Calculated properties

When an O vacancy with added N near the interface of orthorhombic Hf0.5Zr0.5O2(100) on amorphous Al2O3 (0.7 Å into the amorphous Al2O3 from interface 1) is calculated with r2SCAN meta-GGA (remark: one site in one model; a metastable level in HSE06; the defect moves or rebonds away from this site; includes a wider rearrangement of the stack; the same calculation in HSE06 missed its lab check), the CTL (+1/0) relative to the o-Hf0.5Zr0.5O2 VBM is 2.00 eV.

We ran TASK on interstitial oxygen close to the interface of o-Hf0.5Zr0.5O2(100) with amorphous SiO2 (0.1 Å into the orthorhombic Hf0.5Zr0.5O2 from interface 1, bonded to 2 Hf + 1 Zr at charge +1, bonded to 1 Hf + 1 Si + 1 Zr at charge -2) (remark: one site in one model; the defect moves or rebonds away from this site; the same calculation in HSE06 missed its lab check) and found that its CTL (+1/0) relative to the o-Hf0.5Zr0.5O2 VBM is 1.34 eV and its CTL (0/-2) relative to the o-Hf0.5Zr0.5O2 VBM is 1.14 eV.